compound & space group & case & theory & remark & total magnetic moment per atom [μB/atom] \\
\hline
Ca3VCAs2 & P-6m2 & - & LDA & - & 0.3 \\
CuSe2O5 & C2/c & -0.75% biaxial strain in the (010) plane & rev-vdW-DF2 & not the ground state; doubtful: the smearing may have much effect on the result & 0.1 \\
Br$_3$Cl$_3$K$_2$Re & R3m, no. 160 & under +1.5% shear between [0001] and [1-100] & PBE & - & 0.3 \\
spinel MgV2O4 & Fd-3m & - & PBEsol & not the ground state & 0.6 \\
FeInY$_2$ & P6$_3$cm, no. 185 & - & PBE & - & 0.3 \\
Co$_4$Ni$_2$Ru & Cm, no. 8 & - & LDA & - & 0.9 \\
LiLu$_4$Mn$_3$Sn$_4$ & Cm, no. 8 & - & PBE & - & 0.6 \\
AsCr$_{12}$P$_6$ & P-6, no. 174 & - & PBE & - & 0.0 \\
B$_5$Fe$_{11}$Mo$_6$ & C2/m, no. 12 & - & PBE & - & 0.6 \\
MnO$_3$Sr & C222$_1$, no. 20 & - & HSE03 & not the ground state & 0.6 \\
AgCo$_2$Ni & R3m, no. 160 & - & vdW-DF-C09 & - & 0.9 \\
Se$_3$TeVW & P3m1, no. 156 & - & SCAN & - & 0.2 \\
FeNiSiV & I-4m2, no. 119 & at 12 GPa & PBE & - & 0.0 \\
Ni2NbAsO7 & Cm & - & PBE+U & - & 0.0 \\
rhombohedral Bi$_{2}$FeAlO$_{6}$ & R3 & (11-20) in-plane biaxial strain of +2.4% & PBE & - & 0.5 \\
BCoRu & Fmmm, no. 69 & keeping the FeCoB lattice & revPBE & - & 0.4 \\